First-principles data

Task: estimate the DFT-PBEsol result for cubic ZnCd3S4 in No. 215.
Answer: energy relative to the composition-weighted average of CdS and ZnS in their F-43m forms 9.507 meV per atom

Task: estimate the DFT-PBEsol result for tetragonal ZnCdS2 in No. 115.
Answer: energy relative to the composition-weighted average of CdS and ZnS in their F-43m forms 15.85 meV per atom